Compound, Space group, Method, Result
Na3BS3, C2/c, r2SCAN, ⟨q_Bader⟩(Na) 0.86 e; ⟨q_Bader⟩(B) 1.68 e; ⟨q_Bader⟩(S) -1.42 e
NaB13C2, Imma, r2SCAN, ⟨q_Bader⟩(Na) 0.86 e; ⟨q_Bader⟩(B) 0.34 e; ⟨q_Bader⟩(C) -2.62 e
Ti6C3ON2, C2/m, r2SCAN, ⟨q_Bader⟩(Ti) 1.81 e; ⟨q_Bader⟩(C) -1.94 e; ⟨q_Bader⟩(O) -1.44 e; ⟨q_Bader⟩(N) -1.79 e
Au3NiHf2, P4mm, r2SCAN, ⟨q_Bader⟩(Hf) 1.82 e; ⟨q_Bader⟩(Ni) -0.53 e; ⟨q_Bader⟩(Au) -1.04 e
ScMg3Rh3, Cmmm, r2SCAN, ⟨q_Bader⟩(Sc) 1.50 e; ⟨q_Bader⟩(Mg) 1.51 e; ⟨q_Bader⟩(Rh) -2.01 e
MnRb2S3, Cmce, r2SCAN+rVV10, ⟨q_Bader⟩(Rb) 0.82 e; ⟨q_Bader⟩(Mn) 1.21 e; ⟨q_Bader⟩(S) -0.95 e
FeRh2Pd, R-3m, r2SCAN, ⟨q_Bader⟩(Fe) 0.59 e; ⟨q_Bader⟩(Rh) -0.26 e; ⟨q_Bader⟩(Pd) -0.07 e
Al8Si, I4/mmm, r2SCAN, ⟨q_Bader⟩(Al) 0.20 e; ⟨q_Bader⟩(Si) -1.60 e
SrRhAl4, Pmma, r2SCAN, ⟨q_Bader⟩(Sr) 1.29 e; ⟨q_Bader⟩(Rh) -4.52 e; ⟨q_Bader⟩(Al) 0.81 e
Ga2Cu2ZrHf, P-6m2, r2SCAN, ⟨q_Bader⟩(Hf) 1.60 e; ⟨q_Bader⟩(Zr) 1.50 e; ⟨q_Bader⟩(Cu) -0.85 e; ⟨q_Bader⟩(Ga) -0.70 e
Ti3La2O9, P6_3/m, r2SCAN, ⟨q_Bader⟩(La) 2.24 e; ⟨q_Bader⟩(Ti) 2.23 e; ⟨q_Bader⟩(O) -1.24 e
AlInPd3, P2_1/m, r2SCAN, ⟨q_Bader⟩(Pd) -0.84 e; ⟨q_Bader⟩(In) 0.71 e; ⟨q_Bader⟩(Al) 1.81 e
tetragonal spinel Rh2NiO4, -, r2SCAN+U, ⟨q_Bader⟩(Ni) 1.31 e; ⟨q_Bader⟩(Rh) 1.37 e; ⟨q_Bader⟩(O) -1.01 e
Ru4Cu3PrO12, Im-3, r2SCAN+U, ⟨q_Bader⟩(Pr) 2.22 e; ⟨q_Bader⟩(Cu) 1.15 e; ⟨q_Bader⟩(Ru) 1.79 e; ⟨q_Bader⟩(O) -1.07 e
CdBiAgF6, P-6, r2SCAN, ⟨q_Bader⟩(Ag) 0.79 e; ⟨q_Bader⟩(Bi) 2.26 e; ⟨q_Bader⟩(Cd) 1.55 e; ⟨q_Bader⟩(F) -0.77 e
Fe2SrBa2O6, I4/mmm, r2SCAN+U, ⟨q_Bader⟩(Ba) 1.53 e; ⟨q_Bader⟩(Sr) 1.60 e; ⟨q_Bader⟩(Fe) 1.76 e; ⟨q_Bader⟩(O) -1.36 e
Ca4PdCu, C2/c, r2SCAN, ⟨q_Bader⟩(Ca) 1.16 e; ⟨q_Bader⟩(Pd) -2.18 e; ⟨q_Bader⟩(Cu) -2.47 e
Rb2Cr3As3, Amm2, r2SCAN, ⟨q_Bader⟩(Rb) 0.76 e; ⟨q_Bader⟩(Cr) 0.69 e; ⟨q_Bader⟩(As) -1.20 e
CrIn3Cl6, R-3c, r2SCAN+U+rVV10, ⟨q_Bader⟩(In) 0.83 e; ⟨q_Bader⟩(Cr) 1.64 e; ⟨q_Bader⟩(Cl) -0.69 e
Al6Ga2Sc, C2/m, r2SCAN, ⟨q_Bader⟩(Sc) 1.34 e; ⟨q_Bader⟩(Ga) -0.93 e; ⟨q_Bader⟩(Al) 0.09 e
Ni3Tm2Si5, Ibam, r2SCAN, ⟨q_Bader⟩(Tm) 1.62 e; ⟨q_Bader⟩(Ni) -0.87 e; ⟨q_Bader⟩(Si) -0.13 e
Ta2ZrTe6, C2/m, r2SCAN+rVV10, ⟨q_Bader⟩(Zr) 1.67 e; ⟨q_Bader⟩(Ta) 1.34 e; ⟨q_Bader⟩(Te) -0.72 e
Tl4AgNp3O12, Im-3m, r2SCAN+U, ⟨q_Bader⟩(Tl) 0.79 e; ⟨q_Bader⟩(Ag) 0.96 e; ⟨q_Bader⟩(Np) 2.83 e; ⟨q_Bader⟩(O) -1.05 e
Th2LaK3Te6, C2/m, r2SCAN+rVV10, ⟨q_Bader⟩(K) 0.78 e; ⟨q_Bader⟩(La) 1.62 e; ⟨q_Bader⟩(Th) 1.91 e; ⟨q_Bader⟩(Te) -1.30 e